Calculated properties

| compound | space group | method | total magnetic moment per atom [μB/atom] |
|---|---|---|---|
| V2Co9Ni3As7 | #174 | GGA-PBE | 0.45 |